DFT results

Within GGA-PBEsol, HfNbC<sub>2</sub> (P4/nmm, no. 129) (superlattice period 2 + 2) is found to have a Debye temperature from elastic wave velocities of 645.1 K. beta′-MgAg was studied in GGA-PBEsol, where its Debye temperature from elastic wave velocities equals 283.9 K. TiIr<sub>3</sub> (I4/mmm, no. 139) was studied in GGA-PBEsol, where its Debye temperature from elastic wave velocities equals 438.5 K. ordered Hf<sub>0.25</sub>Ti<sub>0.75</sub>B<sub>2</sub> (P6/mmm, no. 191) was studied in PET-OMAD-S (machine-learned potential), where its Debye temperature from elastic wave velocities equals 949.1 K. Within GGA-PBEsol, niccolite (nickel monoarsenide) is found to have a Debye temperature from elastic wave velocities of 360.3 K. CrB-type calcium monosilicide was studied in GGA-PBEsol, where its Debye temperature from elastic wave velocities equals 472.5 K. ordered Mg<sub>0.5</sub>Zn<sub>0.5</sub>Te (P-4m2, no. 115) (under biaxial strain of -1.5% in the (001) plane) was studied in GGA-PBEsol, where its Debye temperature from elastic wave velocities equals 195.8 K. ScAu (R-3m, no. 166) was studied in GGA-PBEsol, where its Debye temperature from elastic wave velocities equals 249.4 K.